| Compound | Case | Theory | Remark | Result |
|---|---|---|---|---|
| gaseous As(OMe)3 | name: trimethoxyarsine | binary-encounter-Bethe (BEB) theory on Hartree-Fock orbitals with an ωB97M-V threshold | not checked against measurements | peak total electron-impact ionisation cross-section 15.6 Å²; electron energy at which the ionization cross section peaks 84 eV |
| gaseous Sn(OMe)2 | name: dimethoxotin | binary-encounter-Bethe (BEB) theory on Hartree-Fock orbitals with an ωB97M-V threshold | not checked against measurements | peak total electron-impact ionisation cross-section 12.4 Å²; electron energy at which the ionization cross section peaks 78 eV |
| gaseous WF2(NH2) | name: amidodifluorotungsten | binary-encounter-Bethe (BEB) theory on Hartree-Fock orbitals with an ωB97M-V threshold | not checked against measurements; Hartree-Fock's electronic state may differ from DFT's; a ground state's spin is unsure | peak total electron-impact ionisation cross-section 8.96 Å²; electron energy at which the ionization cross section peaks 90 eV |
| gaseous nPrOH | name: 1-propanol | binary-encounter-Bethe (BEB) theory on Hartree-Fock orbitals with an ωB97M-V threshold | - | peak total electron-impact ionisation cross-section 9.84 Å² |
| gaseous TaHF4 | name: tetrafluorohydridotantalum | binary-encounter-Bethe (BEB) theory on Hartree-Fock orbitals with an ωB97M-V threshold | not checked against measurements; Hartree-Fock's electronic state may differ from DFT's | peak total electron-impact ionisation cross-section 7.31 Å²; electron energy at which the ionization cross section peaks 118 eV |
| gaseous BH(OH) | name: hydrido(hydroxo)boron | binary-encounter-Bethe (BEB) theory on Hartree-Fock orbitals with an ωB97M-V threshold | not checked against measurements | peak total electron-impact ionisation cross-section 4.08 Å²; electron energy at which the ionization cross section peaks 78 eV |